Computed values

Task: estimate the r2SCAN+rVV10 result for the RuO2(110)-supported Pd_2 cluster (bare support) (lowest form found, unreacted with the surface) (remark: this method missed its lab check; the slab's magnetism may be an artefact; this method wrongly makes the bulk metal magnetic).
Answer: energy per atom relative to the bulk metal 1.53 eV

Task: estimate the PBEsol result for a Fe cluster of 3 atoms on the Si(111) surface, each top Si site bearing a single CH3 (lowest form found, unreacted with the surface) (remark: the same calculation in r2SCAN+rVV10 missed its lab check; an atom lies within the surface; the lowest form lies wholly beneath the top layer; the flat form isn't level).
Answer: energy per atom relative to the bulk metal 1.00 eV and binding energy per atom against free atoms (positive if bound) 4.65 eV

Task: estimate the PBEsol result for a 4-atom Zn cluster on monolayer 1T-SnS2 (lowest form found, unreacted with the surface) (remark: the same calculation in r2SCAN+rVV10 missed its lab check; the flat form isn't level).
Answer: energy per atom relative to the bulk metal 0.66 eV, binding energy per atom against free atoms (positive if bound) 0.92 eV and energy to split into adsorbed clusters of 2 and 2 atoms 0.49 eV

Task: estimate the rev-vdW-DF2 result for a 6-atom rhenium cluster adsorbed on the α-cristobalite SiO2(101) surface bearing 2.4 trimethylsiloxy and 2.4 OH groups per nm² (lowest form found, unreacted with the surface) (remark: the same calculation in r2SCAN+rVV10 missed its lab check; may include a change of the surface itself; an atom lies within the surface; rests on an intact structure that is metastable against reacting with the surface).
Answer: energy per atom relative to the bulk metal 3.38 eV, binding energy per atom against free atoms (positive if bound) 4.71 eV and energy to split into adsorbed clusters of 4 and 2 atoms 7.55 eV

Task: estimate the r2SCAN+rVV10 result for Nb_2 cluster on monolayer WS2 (lowest form found, unreacted with the surface) (remark: this method missed its lab check).
Answer: energy per atom relative to the bulk metal 3.68 eV and binding energy per atom against free atoms (positive if bound) 3.08 eV

Q: What does r2SCAN+rVV10 give for Zn6 cluster on freestanding monolayer MoS2 with one in 16 top S atoms missing (lowest form found, unreacted with the surface) (remark: this method missed its lab check; a larger cell may hold a lower, longer shape)?
A: The energy per atom relative to the bulk metal is 0.73 eV and the binding energy per atom against free atoms (positive if bound) is 0.95 eV.

Task: estimate the r2SCAN+rVV10 result for the NiAl(110)-supported Pd_5 cluster (bare support) (lowest form found, unreacted with the surface) (remark: this method missed its lab check; this method wrongly makes the bulk metal magnetic).
Answer: energy per atom relative to the bulk metal 0.04 eV